A sheet of SnGeS2 (space group Pmc21) (1 layer) was studied in HSE06@PBE, where its computed band gap equals 2.12 eV.